formula	case	method	remark	Fermi-contact hyperfine coupling a for silicon-29 [MHz]	²⁹Si anisotropic hyperfine parameter b (with A∥ = a + 2b) [MHz]
4H-carborundum	C vacancy paired with Al substituting for Si, 4H polytype, charge 0, spin 1/2, on the hexagonal site of C and the quasi-cubic site of Si, about Cs symmetry, nucleus: Si with 4 C at 1.88 to 1.89 Å, 6.27 Å from the atom with the most spin, mean of 2 alike	PBEsol on HSE06 geometries	the isotropic part lacks core polarization	-15.6	-1.04